First-principles data

- an extra Ca atom in amorphous SiOₓ with x = 1.5, charge +2, Fermi level at mid-gap, mean over cells' lowest sites: DD-PBE0 on r2SCAN geometries (remark: not checked against measurements; the glass is a bond-switching model; the glass settled further in some cells) insertion energy relative to an isolated Ca atom -2.11 eV
- bare TiN(100), C atom (bonded to H, N and 2 C; one of 2 alike) of intact adsorbed SiH3(NiPr2), coverage 0.86 per nm²: PBEsol ΔSCF on r2SCAN+rVV10 geometries (remark: its lab check passed, but had no case like this; the hole is probably overscreened in this small cell) C 1s binding energy (referenced to the Fermi level, calibrated to one measured line) 286.66 eV